ZrNbCu in P4/nmm, #129 was studied in r²SCAN, where its energy of formation equals -0.08 eV per atom. Within r²SCAN, Hf5Ge3N in P63/mcm, #193 is found to have an energy of formation of -1.06 eV per atom.